First-principles data

Compound  Case  Theory  Shortest Sr–N bond length, q = 0 [Å]  off-centre displacement of the Sr atom at charge 0 [Å]  Shortest Sr–N bond length, q = -1 [Å]  off-centre displacement of the Sr atom at charge -1 [Å]
cubic BN  Sr_B defect  r2SCAN  1.98  0.18  2.01  0.03